DFT results

Crystal & Space group & System & Method & Remark & Result \\
\hline
surface step Si2H6* + F* → SiH3SiH2* + HF* on the Si-terminated (112) surface of tetragonal MoSi2 with 14.5 pre-adsorbed F per nm² & - & periodic surface cell of 1.24 square nanometres & harmonic transition-state theory on RPBE//rev-vdW-DF2 & the surface itself rearranges; the layer rearranges into a lower form than its reference; the layer has a lower arrangement that the search missed; the barrier may be too high, as the path starts above the reactants' lowest state; the layer rearranges into a higher form than its reference, and a lower one may exist; may include a further rebuilding of the surface & log10 of the forward rate constant in site⁻¹ s⁻¹ at 200 °C and unit coverages -21.7; log10 of the forward rate constant in site⁻¹ s⁻¹ at 300 °C and unit coverages -15.7; log10 of the forward rate constant in site⁻¹ s⁻¹ at 400 °C and unit coverages -11.6 \\
amorphous In-Ga-Zn oxide (In:Ga:Zn = 3:1:1) & - & O atom (bonded to 1 In, 1 Ga and 1 Zn at 1.82 to 2.16 Å), defect-free, quenched sample 5 & LAK on r2SCAN geometries & such values missed their lab check; a learned potential made the glass; the sign means little, as η is near 1 & nuclear quadrupole coupling constant C_Q of ¹⁷O -5.16 MHz \\
monoclinic HfO2 & P21/c & S on O's site next to interstitial Cu, charge +2, spin 1/2, on the O site with 3 Hf at a mean 2.08 Å, about C1 symmetry, nucleus: O with 1 Cu at 1.95 Å and 3 Hf at 2.14 to 2.18 Å, 1.95 Å from the atom with the most spin & HSE & - & isotropic hyperfine parameter a for ¹⁷O -30.6 MHz; anisotropic ¹⁷O hyperfine coupling constant b (A∥ = a + 2b) -15.6 MHz; nuclear quadrupole coupling constant of ¹⁷O -3.14 MHz; asymmetry parameter η 0.49; Voronoi atomic spin population ρ 0.085 electrons; spin-up minus spin-down s occupation in the atom's PAW sphere 0.004 electrons \\
monoclinic gallium(III) oxide & - & lithium-carbon pair (Li_i–C_O), charge 0, spin 1/2, on the O site with 4 Ga at a mean 2.01 Å, about C1 symmetry, nucleus: Ga with 3 O at 1.82 to 1.94 Å, 1 C at 1.92 Å and 1 Li at 2.33 Å, 1.92 Å from the atom with the most spin & r2SCAN on HSE06 geometries & this charge is never the stable one & Voronoi atomic spin population ρ 0.004 electrons \\
CH2CH2OH on Ru(0001) with 1.9 chd nm⁻² preadsorbed & - & 1.59 nm² cell, chd: 1,3-cyclohexadiene & rev-vdW-DF2 & - & total net Bader charge summed over the adsorbate atoms -0.31 e; work function shift upon adsorption 0.07 eV; highest harmonic wavenumber of the adsorbate 3377 cm-1 \\
cubic (zinc blende) Al0.67Sc0.33N with 2.08% cation substitution by Zn and 2.08% anion substitution by O & - & unstressed, disorder represented by a single Al31Sc16ZnN47O quasirandom cell & r2SCAN+rVV10 & - & effective number of nearest neighbors of Al 4.0; d_mean(Al), bond length 1.909 Å; effective number of nearest neighbors of Sc 4.0; d_mean(Sc), bond length 2.070 Å; effective number of nearest neighbors of Zn 3.7; d_mean(Zn), bond length 2.022 Å \\
unsupported ultrathin film of rutile-phase SnO2 (P42/mnm) consisting of 4 cation planes parallel to (110) & - & 2×1 supercell, 4 HF adsorbed on each surface per 43 Å² cell & LDA on r2SCAN+rVV10 geometries & not checked against measurements; some molecules are loosely bound and turn easily; sensitive to the arrangement of H & magnitude of the vacuum potential step across the slab 0.00 eV \\
amorphous Ga-Zn-O with Ga:Zn = 1:1 & - & 11 O atoms (those within 4 Å of the defect) at an O vacancy (charge +2; the missing O was bonded to 2 Ga and 2 Zn; nearest metals Ga at 1.9 Å, Zn at 2.2 Å, Zn at 2.3 Å, Ga at 3.3 Å and Zn at 3.6 Å) & r²SCAN & not checked against measurements; a learned potential made the glass; includes a lasting rearrangement of the glass; without the cell's charged background, about 0.2 eV higher per unit of positive charge & mean initial-state chemical shift in O 1s binding energy with respect to the same sites in the defect-free host 0.09 eV \\
amorphous In-Zn-O with In:Zn = 2:1 & - & O atom (bonded to 3 In and 1 Zn; 2.75 Å from the defect) at an O vacancy holding one H (charge +1; as H on metal; the missing O was bonded to 3 In and 1 Zn; nearest metals In at 2.1 Å, Zn at 2.4 Å, In at 2.6 Å, In at 2.7 Å and In at 3.0 Å) & LAK on r2SCAN geometries & such values missed their lab check; a learned potential made the glass; includes a lasting rearrangement of the glass & nuclear quadrupole coupling constant C_Q of ¹⁷O 0.59 MHz \\
SnO2 (P42/mnm) with S on 1.04% of the O sites (5.7×10²⁰ cm⁻³) & - & periodic array of neutral dopants, at the undoped r2SCAN lattice, site symmetry m, no spin-orbit coupling & LAK on r2SCAN geometries & not checked against measurements; another form is close in energy, and other methods may prefer it & number of itinerant carriers in the host bands per dopant 0.00 \\
SiH4 on CoSi(100) (Co/Si termination) precovered by 1,4-diisopropyl-1,4-diazabutadiene at 0.6 per nm² & - & 1.56 nm² cell, iPr-dad: 1,4-diisopropyl-1,4-diazabutadiene & rev-vdW-DF2 & an adsorbed state may be short-lived & minimum adsorbate–surface Si–Co distance 2.31 Å; minimum adsorbate–surface H–Co distance 1.51 Å; maximum Si–H bond distance in the adsorbate 1.86 Å \\
amorphous Ga-Zn-O with Ga:Zn = 1:5 & - & O atom (bonded to 4 Zn at 1.96 to 2.09 Å), quenched sample no. 7, free of defects & LAK on r2SCAN geometries & such values missed their lab check; a learned potential made the glass & nuclear quadrupole coupling constant C_Q of ¹⁷O -1.50 MHz \\
Si–Si bond scission by OH⁻ in water for the silicon model cluster Si(SiH3)(OH)2–SiH3 & - & associative attack at 1 molar etchant, with 6 more water molecules included explicitly & ωB97M-V/SMD//B3LYP-D4 & this method missed its lab check & Eel(reactant complex) − Eel(separated reactants) -88.5 kJ/mol; electronic energy of TS1 (Si–O bond formation and 2 H transfers) relative to the separated reactants -28.3 kJ/mol; electronic energy of the first intermediate (adduct) relative to the separated reactants -73.4 kJ/mol; ΔE‡_elec (separated reactants → TS2, Si–Si bond rupture) -64.8 kJ/mol; electronic energy of IM2 (bond cleaved, new group attached to the centre) with respect to the isolated reactants -85.3 kJ/mol; electronic energy of the third saddle point (H transfer) relative to the separated-reactant limit -72.3 kJ/mol \\
O vacancy near the amorphous SiO2/β-Ga2O3(-201) interface & - & a-SiO2 side, 5.8 Å from interface 2, site with 2 Si nearest neighbors & HSE & one site in one model & M_tot (spin) for charge state +2 0.00 Bohr magnetons; minimum Si–Si distance across the vacancy (q = +2) 5.41 Å \\
amorphous Si3N4 with 4.3 NH2 and 4.3 NH per nm² & - & etch step (*N)2SiF2 + HF(g) → (*N)SiF3 + *NH (HF breaking the Si-N back bond, with a neighbouring group of the surface as the proton's relay; once the site has reacted with 1 HF), at the Si that starts bonded to F at 1.59, F at 1.61, N at 1.73 and N at 1.75 Å, whose 1.73 Å bond breaks, 1.16 nm² cell & rev-vdW-DF2//r2SCAN+rVV10 & r2SCAN+rVV10 missed its lab check on barriers; a proton is already shared or passed in the adsorbed state; its edge-sharing tetrahedra may be unusually reactive; one patch of a glass that a learned potential made; one site of one small amorphous model; the surface is metastable, as it has a lower form & reaction barrier measured from the adsorbed initial state 1.94 eV \\
am-InGaZnO4 with a surface OH concentration of 6.9 per nm² & - & C atom (in C12H33HfN4; bonded to 3 H and C; one of 4 alike) of reacted Hf(NEtMe)4 (turned into C12H33HfN4 (with H from the slab, on Ga and O)), 0.43 nm⁻² coverage & r2SCAN ΔSCF on r2SCAN+rVV10 geometries & not checked against measurements; one small patch, and a learned potential made the glass; the surface is metastable, as it has a lower form; other products may be lower & C 1s BE shift referenced to C attached to 3 H and one C in TEMAHf vapor -0.43 eV; initial-state part of the C 1s binding-energy shift relative to C bonded to 3 H and C in gas-phase Hf(NEtMe)4 0.25 eV; final-state effect on the carbon 1s binding-energy shift relative to carbon bonded to 3 H and C in gas-phase Hf(NEtMe)4 -0.68 eV \\